bilayer of WSiGeN4 (N-Ge-N-W-N-Si-N from the bottom) on WSi2N4 with its upper layer shifted 1/6 of the cell's long diagonal from AbBcBbA AcCbCcA stacking, sites lettered from the bottom, anions in capitals, strained to a common lattice, AbBcBbA BaAcAaB is at 1/3 by r²SCAN+rVV10 (remark: not checked against measurements) => relative energy with respect to AbBcBbA BaAcAaB stacking 55.60 meV per unit cell, d_int (distance between the layers' facing atomic planes) 3.173 Å, ΔV (top vacuum − bottom vacuum) 556.7 mV